At the r2SCAN level, Pt12NbMg3 [No. 123] shows a nearest neighbours (Mg–Pt) of 2.75 Å, a nearest neighbours (Nb–Pt) of 2.77 Å and a nearest neighbours (Pt–Pt) of 2.77 Å.
According to r2SCAN, Zn4Au2Ca3 [No. 12] has a nearest neighbours (Zn–Zn) of 2.51 Å, a nearest neighbours (Au–Zn) of 2.60 Å, a nearest neighbours (Ca–Au) of 3.15 Å and a nearest neighbours (Ca–Zn) of 3.15 Å.
At the r2SCAN level, AuPdF5 [No. 15] shows a nearest neighbours (Pd–F) of 1.96 Å and a nearest neighbours (Au–F) of 2.07 Å.
At the r2SCAN+rVV10 level, BiBa4Br3 [No. 65] shows a nearest neighbours (Ba–Br) of 3.35 Å and a nearest neighbours (Ba–Bi) of 3.38 Å.